Simulation summary

- ordered Ge1.5Si1.5N4 (P-6), neutral Si on the Ge site, periodic cell with 28 atoms: LDA average outward relaxation of the first-neighbor shell around the defect -0.077 Å, largest displacement of a host atom 0.084 Å
- ordered AlP0.5As0.5 (P3m1), neutral missing As atom, periodic cell with 36 atoms: PBE average outward relaxation of the first-neighbor shell around the defect -0.143 Å, largest displacement of a host atom 0.573 Å
- Ti2CN (R-3m), neutral C vacancy, 28-atom cell: PBE average outward relaxation of the first-neighbor shell around the defect 0.111 Å, largest displacement of a host atom 0.114 Å
- Pt3SeS5 (P3m1), neutral S on the Se site, periodic cell with 36 atoms: PBE+D3(BJ) average outward relaxation of the first-neighbor shell around the defect -0.033 Å, largest displacement of a host atom 0.081 Å
- kesterite Cu2ZnSnSe4 (I-4), neutral missing Cu atom (site 1 of 2), periodic cell with 32 atoms: PBE average outward relaxation of the first-neighbor shell around the defect -0.095 Å, largest displacement of a host atom 0.114 Å
- ordered Mg0.5Zn0.5O (P3m1), neutral missing Mg atom (site 3 of 3), periodic cell with 36 atoms: PBEsol average outward relaxation of the first-neighbor shell around the defect 0.294 Å, largest displacement of a host atom 0.594 Å
- PtNi3Si4 (Pmc2_1), neutral missing Ni atom (site 1 of 3), periodic cell with 32 atoms: PBE average outward relaxation of the first-neighbor shell around the defect -0.133 Å, largest displacement of a host atom 0.258 Å
- alpha-SnO, neutral missing Sn atom, biaxial ε_∥ = -0.75% on (001), 32 atoms/cell: PBE+D3(BJ) average outward relaxation of the first-neighbor shell around the defect 0.183 Å, largest displacement of a host atom 0.183 Å
- ordered W0.5Mo0.5N (P6_3/mmc), neutral Mo on the W site, periodic cell with 32 atoms: PBEsol average outward relaxation of the first-neighbor shell around the defect 0.007 Å, largest displacement of a host atom 0.009 Å
- Si4CGe3 (Amm2), neutral missing Ge atom (site 2 of 2), periodic cell with 32 atoms: PBEsol average outward relaxation of the first-neighbor shell around the defect -0.535 Å, largest displacement of a host atom 1.745 Å
- zinc-blende ZnO, neutral missing Zn atom, periodic cell with 32 atoms: PBE average outward relaxation of the first-neighbor shell around the defect 0.208 Å, largest displacement of a host atom 0.208 Å
- IrPd2NiGe2 (P-4m2), neutral Ir-on-Ni antisite, 24-atom cell: PBE average outward relaxation of the first-neighbor shell around the defect 0.055 Å, largest displacement of a host atom 0.085 Å